DFT results

When SiC (3C) is measured, the band gap is 2.3 eV (indirect; same value listed for 0 K and room temperature). Within DFT-PBEsol, tetragonal carborundum (SiC) (P4₂/mnm, No. 136) is found to have a computed band gap of 1.93 eV.
Within BEEF-vdW, tetragonal Zr₂FeSi₂(100) surface (P4/mbm, No. 127) (6.1 Å thick film) is found to have a computed band gap of 0.00 eV.
Within DFT-r2SCAN, the (110) surface of VMo (Fd-3m) (12.9 Å film) is found to have a computed band gap of 0.00 eV.
orthorhombic Nb₄Co₅NiAl₂ (Amm2, No. 38) was studied in DFT-r2SCAN, where its computed band gap equals 0.00 eV.
monoclinic Fe₂Ir₅Ni₂ (C2/m, No. 12) was studied in PBEsol+DMFT (remark: not the ground state), where its computed band gap equals 0.00 eV.
rhombohedral LiAgPbMnCl₆ (R3, No. 146) was studied in DFT-r2SCAN, where its computed band gap equals 3.14 eV.
Within DFT-PBEsol, triclinic Co₂Pt₃NiAu₂ (P1̄, No. 2) is found to have a computed band gap of 0.00 eV.
monoclinic Mg₂TeS (Cm, No. 8) was studied in GW (G0W0 from r2SCAN), where its computed band gap equals 3.51 eV.
The (100) surface of Fr4RbBr5 (Immm) (10.2 Å film) was studied in DFT-HSE06, where its computed band gap equals 4.57 eV.
monoclinic Ga₂AlInAs₃Sb (Cm, No. 8) was studied in DFT-HSE06, where its computed band gap equals 0.83 eV.
monoclinic Hf₂IrPd(001) surface (C2/m, No. 12) (19.9 Å thick film) was studied in DFT-HSE06, where its computed band gap equals 0.00 eV.
Within DFT-HSE06, monoclinic BiSb₃S₆ (P2₁/m, No. 11) is found to have a computed band gap of 1.15 eV.